Computed values

SbClF8 in P-1, no. 2
functional: r²SCAN+rVV10
avg. Bader charge (Sb): 3.40 e
avg. Bader charge (Cl): 1.51 e
avg. Bader charge (F): -0.61 e

C18H22N4O6 in P-1, no. 2
functional: r²SCAN+rVV10
avg. Bader charge (C): 0.48 e
avg. Bader charge (H): 0.20 e
avg. Bader charge (O): -1.26 e
avg. Bader charge (N): -1.34 e

PtTeBr2 in P-1, no. 2
functional: r²SCAN+rVV10
avg. Bader charge (Pt): -0.14 e
avg. Bader charge (Te): 0.81 e
avg. Bader charge (Br): -0.34 e

ZnIn2TeS3 in P2/m, no. 10
functional: r²SCAN+rVV10
avg. Bader charge (Zn): 0.87 e
avg. Bader charge (In): 1.25 e
avg. Bader charge (Te): -0.49 e
avg. Bader charge (S): -0.96 e